Compound	Case	Functional	Remark	Average angle between the molecular tails and the surface normal [deg]
Si(100)-(2×1), with one H on each dimer atom	ordered monolayer of the alkene C14H12 (Si-H* + R-CH=CH2 → Si-CH2CH2R*, R = biphenyl-4-yl), 3.38 molecules per nm², 2 per cell	rev-vdW-DF2	this kind of calculation missed its lab check; such tilts were far too large	44.5
HfO2(-111) (monoclinic, clean surface)	ordered monolayer of the carboxylic acid C5H10O2 (R-COOH → RCOO* + H*, R = butyl, H* on a surface anion), 2-molecule cell, 4.58 molecules/nm²	rev-vdW-DF2	this kind of calculation missed its lab check; such tilts were far too large	51.5
bare α-Al2O3(0001)	ordered monolayer of C6H6O (R-OH → RO* + H*, R = phenyl, H* on a surface anion), 5.11 molecules per nm², 2 per cell	rev-vdW-DF2	this kind of calculation missed its lab check; such tilts were far too large	15.5
bare Cu(100)	ordered monolayer of the thiol C12H10S (R-SH → RS* + ½ H2, R = biphenyl-4-yl), 5.26 molecules per nm², 2 per cell	rev-vdW-DF2	this kind of calculation missed its lab check; without the metal adatoms that real thiolates bind; such tilts were far too large	6
hydroxylated α-quartz SiO2(0001) (9.7 geminal silanols/nm²)	ordered monolayer of the aminosilane C8H21NSi (O-H* + R-SiMe2(NMe2) → O-SiMe2R* + HNMe2, R = butyl), 2-molecule cell, 3.25 molecules/nm²	rev-vdW-DF2	this kind of calculation missed its lab check; such tilts were far too large	22.5
TiO2 (anatase, (101) surface, no adsorbates)	ordered monolayer of the thiol C12H23F3S (R-SH → RS* + H*, R = 12,12,12-trifluorododecyl, H* on a surface anion), 3-molecule cell, 3.88 molecules/nm²	rev-vdW-DF2	this kind of calculation missed its lab check; such tilts were far too large; protons moved, so the layer isn't quite the equation's product	45
bare W(110)	ordered monolayer of the sulfonic acid C12H26O3S (R-SO3H → RSO3* + ½ H2, R = dodecyl), 4.04 molecules per nm², 2 per cell	rev-vdW-DF2	this kind of calculation missed its lab check; such tilts were far too large	44